DFT results

aluminum in Fm-3m, cubic, free-standing [100] nanowire (d = 0.45 nm), 4 atoms/cell, 300 K, I ∥ wire axis / PBEsol on rescaled r2SCAN geometries (remark: not checked against measurements; run without spin, though it may be magnetic) / ballistic Landauer conductance at μ − E<sub>F</sub> = -0.2 eV: 3.99 G₀ / ballistic Landauer conductance at μ − E<sub>F</sub> = -0.1 eV: 4.00 G₀ / ballistic Landauer conductance at μ − E<sub>F</sub> = +0.1 eV: 4.00 G₀ / ballistic Landauer conductance at μ − E<sub>F</sub> = +0.2 eV: 4.00 G₀
molybdenum in Im-3m, cubic, free-standing [111] nanowire (d = 0.6 nm), 5 atoms/cell, 300 K, I ∥ wire axis / RPBE on rescaled r2SCAN geometries (remark: not checked against measurements) / ballistic conductance G<sub>b</sub>: 6.00 G₀ / conductance per unit cross-section in the ballistic limit: 1.60 ×10¹⁵ S/m² / ballistic conductance per area normalized to the bulk value: 1.31 / CRTA conductivity divided by the bulk value at identical τ: 0.951